Simulation summary

1. OH-terminated amorphous HfO2 (6.7 OH nm⁻²), H2O adsorbed on a full inhibitor layer of 1-hexyne (bound by BuCCH + OH* → C6H9* + H2O; 5.0 per nm²), 1.19 nm² of surface per supercell: transition-state theory on r²SCAN+rVV10 (remark: this method missed its lab check on layers' densities and losses; one patch of a glass that a learned potential made; the reference surface relaxed to a lower form) Arrhenius activation energy for molecular desorption (250 °C) 0.81 eV, log10(A_des / s⁻¹) for molecular desorption at 250 °C 16.7, log10(k_des/s⁻¹) for molecular desorption at 150 °C 7.0, log10(k_des/s⁻¹) for molecular desorption at 250 °C 8.9, log10(k_des/s⁻¹) for molecular desorption at 350 °C 10.1, log10(k_des/s⁻¹) for molecular desorption at 450 °C 11.0